At the r2SCAN on HSE06 geometries level, the Mn-vacancy pair (Mn_Ga–V_Ga) in wurtzite GaN (charge +1, spin 2, about C1 symmetry, nucleus: Ga with 4 N at 1.92 to 1.95 Å, 5.57 Å from the atom with the most spin) (remark: a state with opposed spins is lower; the ground state is unsure) shows a C_Q(⁶⁹Ga) of 11.2 MHz and a Voronoi spin population of the atom of -0.007 electrons.

At the PBEsol on HSE06 geometries level, Os on Ga's site in beta-Ga2O3 [C2/m] (charge +1, spin 1, on the Ga site with 6 O at a mean 2.00 Å, about Cs symmetry, nucleus: Ga with 4 O at 1.82 to 1.90 Å, 3.36 Å from the atom with the most spin) shows a C_Q(⁶⁹Ga) of 21.0 MHz and a Voronoi spin population of the atom of 0.008 electrons.

According to DD-PBE0 on HSE06 geometries, the Zn-vacancy pair (Zn_Ga–V_O) in InGaZnO₄ [P2/m] (Ga and Zn ordered in rows, charge 0, spin 1/2, on the O site with 2 Ga and 2 Zn at a mean 1.99 Å, about Cs symmetry, nucleus: Ga with 5 O at 1.86 to 2.17 Å, 3.35 Å from the atom with the most spin, mean of 2 alike) (remark: this charge is never the stable one) has a C_Q(⁶⁹Ga) of 10.6 MHz and a Voronoi spin population of the atom of 0.002 electrons.